Relaxed structures from a DFT study of the etch step (*O)3SiF + HF(g) → (*O)2SiF2 + *OH (HF breaking the Si-O back bond; once the site has reacted with 1 HF) on bare α-quartz SiO2(0001), closed by siloxane bridges

They can include metastable forms, forms that only their symmetry keeps from distorting, and reference structures, such as a clean host or a free molecule. Many lattices were held, and may come from another functional. Learned potentials proposed many of the starting structures, and made any amorphous part.

A slab (2 F, 16 H, 77 O and 35 Si atoms), relaxed in r2SCAN+rVV10 with the first 56 atoms held:
130
Lattice="12.8783 0 0 -6.4392 11.153 0 0 0 25" pbc="T T F"
O 4.898 0.035 6
H 0.004 0.703 6.009
O 0.299 1.628 6
H 8.283 2.296 6.009
O 8.578 3.221 6
H 3.683 3.89 6.009
O 3.978 4.815 6
H -0.916 5.483 6.009
O -0.621 6.408 6
H 7.363 7.076 6.009
O 7.658 8.001 6
H 2.764 8.669 6.009
O 3.058 9.595 6
H -1.836 10.263 6.009
H 6.634 0.006 6.192
H 2.035 1.599 6.192
H 10.314 3.192 6.192
H 5.714 4.786 6.192
H 1.115 6.379 6.192
H -3.484 7.972 6.192
H 4.794 9.565 6.192
O 7.541 0.274 6.441
O 2.942 1.867 6.441
O -1.658 3.46 6.441
O 6.621 5.053 6.441
O 2.022 6.647 6.441
O -2.578 8.24 6.441
O 5.701 9.833 6.441
Si 4.106 0.968 7.098
Si -0.493 2.562 7.098
Si 7.786 4.155 7.098
Si 3.187 5.748 7.098
Si -1.413 7.341 7.098
Si 6.866 8.935 7.098
Si 2.267 10.528 7.098
O 9.677 0.513 7.697
O 5.077 2.107 7.697
O 0.478 3.7 7.697
O 8.757 5.293 7.697
O 4.157 6.887 7.697
O -0.442 8.48 7.697
O -5.042 10.073 7.697
O -0.869 1.538 8.291
O 7.41 3.131 8.291
O 2.81 4.724 8.291
O -1.789 6.317 8.291
O 6.49 7.911 8.291
O 1.891 9.504 8.291
O -2.709 11.097 8.291
Si 10.744 0.739 8.89
Si 6.144 2.333 8.89
Si 1.545 3.926 8.89
Si -3.054 5.519 8.89
Si 5.225 7.113 8.89
Si 0.625 8.706 8.89
Si -3.974 10.299 8.89
O 10.198 4.051 9.411
O 4.717 10.438 9.443
O 6.547 0.881 9.45
O 1.944 2.471 9.462
O 5.642 5.664 9.454
O 0.975 7.247 9.488
O -3.553 8.857 9.466
O 10.151 1.573 10.135
O 5.553 3.168 10.133
O 0.971 4.748 10.143
O -3.628 6.357 10.137
O 4.626 7.945 10.13
O 0.056 9.553 10.138
O -4.58 11.136 10.136
Si 1.882 1.48 10.723
Si 10.253 3.088 10.701
Si 5.57 4.67 10.715
Si 0.936 6.244 10.749
Si -3.616 7.855 10.722
Si 4.631 9.448 10.707
Si 0.049 11.054 10.723
H -0.485 2.946 11.363
O -1.303 3.435 11.536
O 5.181 0.002 11.681
O 7.737 0.287 11.677
O 0.559 1.656 11.683
O 3.118 1.814 11.699
O 4.265 4.795 11.67
O 6.834 4.998 11.671
O -0.35 6.244 11.739
O 2.197 6.623 11.687
O 7.949 7.969 11.669
O -2.361 8.191 11.687
O 3.325 9.572 11.66
O 5.889 9.79 11.664
O 9.056 3.31 11.763
Si 7.882 0.359 13.294
Si 0.511 1.474 13.329
Si 3.263 1.91 13.316
Si 4.232 4.632 13.295
Si 6.978 5.069 13.285
Si 2.331 6.703 13.305
Si 7.912 7.817 13.291
Si -2.231 8.275 13.306
Si 3.292 9.418 13.286
Si 6.026 9.882 13.278
Si -1.284 11 13.308
Si 8.956 3.055 13.361
Si -0.394 6.137 13.367
O -5.819 11.052 13.641
O 8.956 1.48 13.691
O 4.293 3.074 13.693
O 8 6.252 13.695
O 3.359 7.867 13.699
O -1.208 9.442 13.706
O 7.552 3.681 13.843
O 6.565 8.475 13.846
O 1.952 10.085 13.843
O 3.804 0.501 13.871
O 6.426 0.623 13.934
O 1.807 2.208 13.944
O -0.29 4.646 13.944
O 2.892 5.297 13.858
O 5.529 5.354 13.927
O -1.74 6.85 13.871
O 0.878 6.963 13.937
O -3.69 8.562 13.931
O 4.577 10.166 13.916
O -0.815 2.065 13.981
O 10.111 3.789 14.198
Si -1.234 3.51 14.573
H 9.194 5.889 15.284
F -1.055 3.483 16.127
F 9.437 5.877 16.179

A slab (2 F, 16 H, 77 O and 35 Si atoms), relaxed in r2SCAN+rVV10 with the first 56 atoms held:
130
Lattice="12.8783 0 0 -6.4392 11.153 0 0 0 25" pbc="T T F"
O 4.898 0.035 6
H 0.004 0.703 6.009
O 0.299 1.628 6
H 8.283 2.296 6.009
O 8.578 3.221 6
H 3.683 3.89 6.009
O 3.978 4.815 6
H -0.916 5.483 6.009
O -0.621 6.408 6
H 7.363 7.076 6.009
O 7.658 8.001 6
H 2.764 8.669 6.009
O 3.058 9.595 6
H -1.836 10.263 6.009
H 6.634 0.006 6.192
H 2.035 1.599 6.192
H 10.314 3.192 6.192
H 5.714 4.786 6.192
H 1.115 6.379 6.192
H -3.484 7.972 6.192
H 4.794 9.565 6.192
O 7.541 0.274 6.441
O 2.942 1.867 6.441
O -1.658 3.46 6.441
O 6.621 5.053 6.441
O 2.022 6.647 6.441
O -2.578 8.24 6.441
O 5.701 9.833 6.441
Si 4.106 0.968 7.098
Si -0.493 2.562 7.098
Si 7.786 4.155 7.098
Si 3.187 5.748 7.098
Si -1.413 7.341 7.098
Si 6.866 8.935 7.098
Si 2.267 10.528 7.098
O 9.677 0.513 7.697
O 5.077 2.107 7.697
O 0.478 3.7 7.697
O 8.757 5.293 7.697
O 4.157 6.887 7.697
O -0.442 8.48 7.697
O -5.042 10.073 7.697
O -0.869 1.538 8.291
O 7.41 3.131 8.291
O 2.81 4.724 8.291
O -1.789 6.317 8.291
O 6.49 7.911 8.291
O 1.891 9.504 8.291
O -2.709 11.097 8.291
Si 10.744 0.739 8.89
Si 6.144 2.333 8.89
Si 1.545 3.926 8.89
Si -3.054 5.519 8.89
Si 5.225 7.113 8.89
Si 0.625 8.706 8.89
Si -3.974 10.299 8.89
O 10.09 4.038 9.415
O 6.554 0.886 9.459
O 1.901 2.459 9.47
O 5.671 5.679 9.481
O 1.019 7.268 9.494
O -3.538 8.859 9.459
O 4.716 10.441 9.457
O 10.155 1.567 10.15
O 5.525 3.163 10.119
O 1.068 4.787 10.148
O -3.625 6.364 10.137
O 4.64 7.951 10.134
O 0.047 9.556 10.134
O -4.589 11.121 10.137
Si 1.852 1.463 10.729
Si 10.404 3.085 10.663
Si 5.597 4.654 10.716
Si -3.612 7.862 10.718
Si 4.636 9.45 10.722
Si 0.043 11.052 10.723
Si 0.989 6.265 10.756
O -1.006 3.493 11.093
H -0.377 2.812 11.383
O 5.177 0.001 11.683
O 7.732 0.287 11.684
O 0.54 1.58 11.71
O 3.098 1.806 11.689
O 4.318 4.812 11.695
O 6.903 4.861 11.663
O -0.31 6.302 11.725
O 2.243 6.624 11.714
O 7.947 7.991 11.659
O -2.358 8.183 11.687
O 3.323 9.552 11.672
O 5.877 9.808 11.7
O 9.415 3.327 11.933
Si 7.864 0.305 13.3
Si 3.229 1.89 13.306
Si 4.28 4.594 13.31
Si 7.058 5.02 13.268
Si -0.357 6.129 13.348
Si 2.368 6.674 13.331
Si 7.915 7.82 13.28
Si -2.22 8.25 13.304
Si 3.283 9.384 13.295
Si 6.005 9.893 13.318
Si -1.303 10.988 13.308
Si 0.441 1.506 13.368
Si 9.08 2.952 13.441
O 8.975 1.39 13.73
O 4.292 3.03 13.68
O 8.015 6.251 13.651
O 3.391 7.843 13.729
O -1.209 9.43 13.707
O -5.901 11.092 13.739
O -0.247 4.605 13.805
O 1.916 10.022 13.832
O 3.778 0.479 13.861
O 6.416 0.605 13.938
O -0.899 2.21 13.878
O 1.783 2.21 13.931
O 7.722 3.685 13.884
O 5.614 5.247 13.943
O 2.958 5.282 13.889
O -1.711 6.828 13.867
O -3.679 8.544 13.932
O 6.58 8.485 13.859
O 4.545 10.147 13.948
O 0.914 6.934 13.962
O 10.162 3.598 14.556
Si -0.893 3.587 14.899
H 9.795 4.319 15.097
F 0.076 2.892 15.963
F -1.39 4.685 16.02

A slab (2 F, 16 H, 77 O and 35 Si atoms), relaxed in r2SCAN+rVV10 with the first 56 atoms held:
130
Lattice="12.8783 0 0 -6.4392 11.153 0 0 0 25" pbc="T T F"
O 4.898 0.035 6
H 0.004 0.703 6.009
O 0.299 1.628 6
H 8.283 2.296 6.009
O 8.578 3.221 6
H 3.683 3.89 6.009
O 3.978 4.815 6
H -0.916 5.483 6.009
O -0.621 6.408 6
H 7.363 7.076 6.009
O 7.658 8.001 6
H 2.764 8.669 6.009
O 3.058 9.595 6
H -1.836 10.263 6.009
H 6.634 0.006 6.192
H 2.035 1.599 6.192
H 10.314 3.192 6.192
H 5.714 4.786 6.192
H 1.115 6.379 6.192
H -3.484 7.972 6.192
H 4.794 9.565 6.192
O 7.541 0.274 6.441
O 2.942 1.867 6.441
O -1.658 3.46 6.441
O 6.621 5.053 6.441
O 2.022 6.647 6.441
O -2.578 8.24 6.441
O 5.701 9.833 6.441
Si 4.106 0.968 7.098
Si -0.493 2.562 7.098
Si 7.786 4.155 7.098
Si 3.187 5.748 7.098
Si -1.413 7.341 7.098
Si 6.866 8.935 7.098
Si 2.267 10.528 7.098
O 9.677 0.513 7.697
O 5.077 2.107 7.697
O 0.478 3.7 7.697
O 8.757 5.293 7.697
O 4.157 6.887 7.697
O -0.442 8.48 7.697
O -5.042 10.073 7.697
O -0.869 1.538 8.291
O 7.41 3.131 8.291
O 2.81 4.724 8.291
O -1.789 6.317 8.291
O 6.49 7.911 8.291
O 1.891 9.504 8.291
O -2.709 11.097 8.291
Si 10.744 0.739 8.89
Si 6.144 2.333 8.89
Si 1.545 3.926 8.89
Si -3.054 5.519 8.89
Si 5.225 7.113 8.89
Si 0.625 8.706 8.89
Si -3.974 10.299 8.89
O 6.56 0.885 9.448
O 10.228 4.052 9.392
O 5.635 5.653 9.424
O 4.73 10.438 9.44
O 1.929 2.47 9.465
O 0.917 7.241 9.514
O -3.532 8.869 9.485
O 10.134 1.564 10.122
O 5.556 3.168 10.137
O 0.979 4.747 10.15
O -3.624 6.358 10.139
O 4.64 7.944 10.138
O 0.08 9.566 10.142
O -4.607 11.136 10.126
Si 1.865 1.476 10.724
Si 10.225 3.081 10.677
Si 5.556 4.679 10.697
Si -3.592 7.854 10.733
Si 4.651 9.452 10.707
Si 0.084 11.066 10.726
Si 0.919 6.233 10.777
H -0.543 2.907 11.398
O -1.366 3.387 11.576
O 4.24 4.818 11.637
O 5.222 0.009 11.69
O 7.773 0.313 11.675
O 0.553 1.674 11.709
O 3.134 1.781 11.668
O 8.956 3.294 11.652
O 6.805 5.053 11.654
O 2.187 6.67 11.684
O 7.978 7.985 11.682
O -2.327 8.156 11.703
O 3.349 9.591 11.663
O 5.913 9.792 11.661
O -0.331 6.152 11.819
Si 7.932 0.418 13.289
Si 3.311 1.907 13.276
Si 8.915 3.134 13.263
Si 4.211 4.656 13.261
Si 6.94 5.108 13.268
Si 2.332 6.745 13.3
Si 7.934 7.823 13.303
Si -2.201 8.274 13.321
Si 3.322 9.449 13.289
Si 6.055 9.897 13.273
Si -1.234 11.008 13.314
Si 0.537 1.5 13.359
Si -0.37 6.133 13.452
O 4.32 3.096 13.637
O -5.803 11.075 13.644
O 8.991 1.571 13.662
O 7.977 6.261 13.703
O 3.375 7.895 13.7
O -1.178 9.448 13.71
O 7.49 3.692 13.79
O 2.869 5.316 13.831
O 3.855 0.517 13.87
O 6.47 0.645 13.935
O 1.869 2.216 13.908
O 10.071 4.043 13.927
O 5.491 5.4 13.905
O -1.716 6.864 13.935
O 0.892 7.031 13.948
O 6.596 8.499 13.859
O -3.663 8.565 13.941
O 2.006 10.153 13.857
O 4.611 10.19 13.916
O -0.69 2.152 14.166
O -0.213 4.718 14.169
H 9.763 4.695 14.565
Si -0.534 3.468 15.111
F 0.695 3.274 16.078
F -1.71 3.649 16.14

A slab (2 F, 16 H, 77 O and 35 Si atoms), relaxed in r2SCAN+rVV10 with the first 56 atoms held:
130
Lattice="12.8783 0 0 -6.4392 11.153 0 0 0 25" pbc="T T F"
O 4.898 0.035 6
H 0.004 0.703 6.009
O 0.299 1.628 6
H 8.283 2.296 6.009
O 8.578 3.221 6
H 3.683 3.89 6.009
O 3.978 4.815 6
H -0.916 5.483 6.009
O -0.621 6.408 6
H 7.363 7.076 6.009
O 7.658 8.001 6
H 2.764 8.669 6.009
O 3.058 9.595 6
H -1.836 10.263 6.009
H 6.634 0.006 6.192
H 2.035 1.599 6.192
H 10.314 3.192 6.192
H 5.714 4.786 6.192
H 1.115 6.379 6.192
H -3.484 7.972 6.192
H 4.794 9.565 6.192
O 7.541 0.274 6.441
O 2.942 1.867 6.441
O -1.658 3.46 6.441
O 6.621 5.053 6.441
O 2.022 6.647 6.441
O -2.578 8.24 6.441
O 5.701 9.833 6.441
Si 4.106 0.968 7.098
Si -0.493 2.562 7.098
Si 7.786 4.155 7.098
Si 3.187 5.748 7.098
Si -1.413 7.341 7.098
Si 6.866 8.935 7.098
Si 2.267 10.528 7.098
O 9.677 0.513 7.697
O 5.077 2.107 7.697
O 0.478 3.7 7.697
O 8.757 5.293 7.697
O 4.157 6.887 7.697
O -0.442 8.48 7.697
O -5.042 10.073 7.697
O -0.869 1.538 8.291
O 7.41 3.131 8.291
O 2.81 4.724 8.291
O -1.789 6.317 8.291
O 6.49 7.911 8.291
O 1.891 9.504 8.291
O -2.709 11.097 8.291
Si 10.744 0.739 8.89
Si 6.144 2.333 8.89
Si 1.545 3.926 8.89
Si -3.054 5.519 8.89
Si 5.225 7.113 8.89
Si 0.625 8.706 8.89
Si -3.974 10.299 8.89
O 6.548 0.88 9.45
O 10.212 4.053 9.41
O 4.709 10.434 9.44
O 1.935 2.478 9.466
O 5.643 5.665 9.457
O 0.98 7.245 9.486
O -3.545 8.856 9.462
O 10.171 1.584 10.14
O 5.54 3.165 10.125
O 0.932 4.75 10.142
O -3.636 6.357 10.134
O 4.624 7.945 10.13
O 0.06 9.55 10.141
O -4.579 11.133 10.128
Si 1.86 1.474 10.724
Si 10.298 3.099 10.709
Si 5.572 4.664 10.714
Si -3.624 7.856 10.721
Si 4.625 9.448 10.705
Si 0.043 11.054 10.724
Si 0.937 6.259 10.756
H -0.471 3.812 11.021
O -1.24 3.484 11.505
O 5.171 -0.001 11.674
O 7.727 0.29 11.683
O 0.545 1.603 11.664
O 3.111 1.824 11.682
O 4.268 4.798 11.669
O 6.845 4.959 11.663
O -0.345 6.241 11.748
O 2.204 6.614 11.688
O 7.937 7.99 11.659
O -2.367 8.17 11.691
O 3.315 9.572 11.655
O 5.87 9.798 11.674
O 9.142 3.283 11.818
Si 7.863 0.362 13.302
Si 0.489 1.487 13.29
Si 3.241 1.912 13.299
Si 4.242 4.62 13.293
Si 6.994 5.057 13.279
Si 2.339 6.693 13.309
Si 7.899 7.814 13.283
Si -2.245 8.272 13.31
Si 3.271 9.414 13.276
Si 6.025 9.891 13.283
Si -1.306 11.003 13.302
Si 8.981 3.045 13.413
Si -0.398 6.139 13.384
O 8.949 1.462 13.712
O 4.285 3.063 13.686
O 7.987 6.256 13.664
O 3.363 7.867 13.69
O -1.225 9.446 13.703
O -5.849 11.07 13.669
O 7.563 3.67 13.844
O 6.553 8.48 13.845
O 1.935 10.08 13.84
O 3.777 0.5 13.855
O 6.404 0.624 13.931
O 1.785 2.223 13.915
O -0.304 4.645 13.942
O 2.904 5.293 13.861
O 5.54 5.336 13.921
O -1.731 6.863 13.895
O 0.887 6.956 13.941
O -3.705 8.567 13.924
O 4.557 10.174 13.923
O -0.836 2.071 13.955
O 10.11 3.767 14.293
Si -1.22 3.497 14.603
H 10.726 0.205 15.333
F 10.596 0.73 16.093
F -0.963 3.502 16.146

A slab (2 F, 16 H, 77 O and 35 Si atoms), relaxed in r2SCAN+rVV10 with the first 56 atoms held:
130
Lattice="12.8783 0 0 -6.4392 11.153 0 0 0 25" pbc="T T F"
O 4.898 0.035 6
H 0.004 0.703 6.009
O 0.299 1.628 6
H 8.283 2.296 6.009
O 8.578 3.221 6
H 3.683 3.89 6.009
O 3.978 4.815 6
H -0.916 5.483 6.009
O -0.621 6.408 6
H 7.363 7.076 6.009
O 7.658 8.001 6
H 2.764 8.669 6.009
O 3.058 9.595 6
H -1.836 10.263 6.009
H 6.634 0.006 6.192
H 2.035 1.599 6.192
H 10.314 3.192 6.192
H 5.714 4.786 6.192
H 1.115 6.379 6.192
H -3.484 7.972 6.192
H 4.794 9.565 6.192
O 7.541 0.274 6.441
O 2.942 1.867 6.441
O -1.658 3.46 6.441
O 6.621 5.053 6.441
O 2.022 6.647 6.441
O -2.578 8.24 6.441
O 5.701 9.833 6.441
Si 4.106 0.968 7.098
Si -0.493 2.562 7.098
Si 7.786 4.155 7.098
Si 3.187 5.748 7.098
Si -1.413 7.341 7.098
Si 6.866 8.935 7.098
Si 2.267 10.528 7.098
O 9.677 0.513 7.697
O 5.077 2.107 7.697
O 0.478 3.7 7.697
O 8.757 5.293 7.697
O 4.157 6.887 7.697
O -0.442 8.48 7.697
O -5.042 10.073 7.697
O -0.869 1.538 8.291
O 7.41 3.131 8.291
O 2.81 4.724 8.291
O -1.789 6.317 8.291
O 6.49 7.911 8.291
O 1.891 9.504 8.291
O -2.709 11.097 8.291
Si 10.744 0.739 8.89
Si 6.144 2.333 8.89
Si 1.545 3.926 8.89
Si -3.054 5.519 8.89
Si 5.225 7.113 8.89
Si 0.625 8.706 8.89
Si -3.974 10.299 8.89
O 10.202 4.052 9.412
O 4.718 10.437 9.442
O 6.549 0.881 9.451
O 1.944 2.473 9.464
O 5.639 5.662 9.45
O 0.975 7.247 9.491
O -3.542 8.862 9.468
O 10.151 1.574 10.135
O 5.545 3.166 10.13
O 0.969 4.748 10.143
O -3.633 6.36 10.133
O 4.631 7.944 10.133
O 0.057 9.553 10.138
O -4.584 11.137 10.133
Si 1.881 1.479 10.724
Si 10.253 3.089 10.702
Si 5.569 4.668 10.71
Si 0.934 6.242 10.75
Si -3.613 7.857 10.724
Si 4.638 9.449 10.707
Si 0.051 11.054 10.724
H -0.484 2.944 11.363
O -1.302 3.432 11.539
O 5.184 0 11.682
O 7.74 0.286 11.677
O 0.562 1.66 11.688
O 3.125 1.807 11.694
O 4.26 4.797 11.666
O 6.829 4.99 11.667
O -0.343 6.248 11.748
O 2.204 6.614 11.685
O 7.952 7.99 11.666
O -2.354 8.173 11.691
O 3.331 9.571 11.659
O 5.893 9.798 11.664
O 9.055 3.31 11.761
Si 7.887 0.36 13.293
Si 0.517 1.48 13.335
Si 3.27 1.902 13.31
Si 4.25 4.624 13.285
Si 6.989 5.075 13.282
Si 2.337 6.711 13.296
Si 7.917 7.817 13.289
Si -2.228 8.268 13.31
Si 3.302 9.423 13.285
Si 6.036 9.888 13.278
Si -1.278 10.995 13.309
Si 8.958 3.061 13.362
Si -0.392 6.135 13.376
O -5.809 11.059 13.642
O 8.959 1.483 13.688
O 4.296 3.071 13.69
O 7.994 6.259 13.674
O 3.371 7.865 13.69
O -1.201 9.437 13.704
O 7.549 3.679 13.838
O 6.573 8.483 13.848
O 1.959 10.085 13.841
O 3.809 0.497 13.871
O 6.43 0.621 13.932
O 1.819 2.217 13.935
O -0.284 4.641 13.944
O 2.9 5.293 13.861
O 5.533 5.353 13.923
O -1.724 6.856 13.895
O 0.892 6.948 13.948
O -3.686 8.568 13.928
O 4.585 10.169 13.916
O -0.803 2.067 14.002
O 10.115 3.788 14.195
Si -1.234 3.512 14.584
H 2.095 4.596 15.35
F -1.111 3.503 16.142
F 1.747 4.294 16.16

A slab (2 F, 16 H, 77 O and 35 Si atoms), relaxed in r2SCAN+rVV10 with the first 56 atoms held:
130
Lattice="12.8783 0 0 -6.4392 11.153 0 0 0 25" pbc="T T F"
O 4.898 0.035 6
H 0.004 0.703 6.009
O 0.299 1.628 6
H 8.283 2.296 6.009
O 8.578 3.221 6
H 3.683 3.89 6.009
O 3.978 4.815 6
H -0.916 5.483 6.009
O -0.621 6.408 6
H 7.363 7.076 6.009
O 7.658 8.001 6
H 2.764 8.669 6.009
O 3.058 9.595 6
H -1.836 10.263 6.009
H 6.634 0.006 6.192
H 2.035 1.599 6.192
H 10.314 3.192 6.192
H 5.714 4.786 6.192
H 1.115 6.379 6.192
H -3.484 7.972 6.192
H 4.794 9.565 6.192
O 7.541 0.274 6.441
O 2.942 1.867 6.441
O -1.658 3.46 6.441
O 6.621 5.053 6.441
O 2.022 6.647 6.441
O -2.578 8.24 6.441
O 5.701 9.833 6.441
Si 4.106 0.968 7.098
Si -0.493 2.562 7.098
Si 7.786 4.155 7.098
Si 3.187 5.748 7.098
Si -1.413 7.341 7.098
Si 6.866 8.935 7.098
Si 2.267 10.528 7.098
O 9.677 0.513 7.697
O 5.077 2.107 7.697
O 0.478 3.7 7.697
O 8.757 5.293 7.697
O 4.157 6.887 7.697
O -0.442 8.48 7.697
O -5.042 10.073 7.697
O -0.869 1.538 8.291
O 7.41 3.131 8.291
O 2.81 4.724 8.291
O -1.789 6.317 8.291
O 6.49 7.911 8.291
O 1.891 9.504 8.291
O -2.709 11.097 8.291
Si 10.744 0.739 8.89
Si 6.144 2.333 8.89
Si 1.545 3.926 8.89
Si -3.054 5.519 8.89
Si 5.225 7.113 8.89
Si 0.625 8.706 8.89
Si -3.974 10.299 8.89
O 10.199 4.052 9.418
O 4.714 10.438 9.444
O 6.552 0.883 9.453
O 1.944 2.471 9.46
O 5.64 5.663 9.455
O 0.976 7.246 9.485
O -3.54 8.86 9.463
O 10.156 1.578 10.138
O 5.532 3.162 10.123
O 0.973 4.748 10.145
O -3.631 6.361 10.134
O 4.626 7.945 10.129
O 0.063 9.555 10.141
O -4.581 11.134 10.136
Si 1.884 1.477 10.72
Si 10.266 3.091 10.707
Si 5.559 4.662 10.71
Si 0.939 6.245 10.748
Si -3.613 7.86 10.721
Si 4.63 9.448 10.708
Si 0.054 11.055 10.726
H -0.464 2.967 11.353
O -1.288 3.441 11.538
O 5.186 0.001 11.683
O 7.74 0.297 11.681
O 0.559 1.652 11.678
O 3.119 1.811 11.697
O 4.256 4.795 11.666
O 6.83 4.956 11.662
O -0.347 6.249 11.737
O 2.199 6.625 11.687
O 7.95 7.997 11.659
O -2.356 8.18 11.69
O 3.324 9.573 11.659
O 5.886 9.794 11.664
O 9.088 3.319 11.79
Si 7.884 0.361 13.298
Si 0.513 1.467 13.32
Si 3.263 1.908 13.314
Si 4.234 4.63 13.291
Si 6.982 5.068 13.273
Si 2.335 6.702 13.304
Si 7.915 7.814 13.283
Si -2.234 8.27 13.311
Si 3.294 9.419 13.285
Si 6.028 9.876 13.278
Si -1.283 10.997 13.31
Si 8.962 3.057 13.382
Si -0.391 6.143 13.363
O 8.001 6.25 13.639
O -5.818 11.049 13.641
O 8.959 1.482 13.703
O 4.292 3.073 13.691
O 3.363 7.867 13.697
O -1.208 9.439 13.707
O 6.566 8.47 13.844
O 1.954 10.086 13.843
O 3.804 0.501 13.871
O 6.426 0.623 13.934
O 1.805 2.205 13.94
O 7.562 3.688 13.858
O -0.29 4.645 13.93
O 2.895 5.296 13.858
O 5.532 5.352 13.916
O -1.734 6.848 13.88
O 0.883 6.96 13.94
O -3.693 8.569 13.924
O 4.579 10.167 13.915
O -0.818 2.061 13.969
O 10.109 3.787 14.263
Si -1.211 3.502 14.572
H 9.455 5.201 15.487
F -1.012 3.484 16.126
F 9.304 5.725 16.239
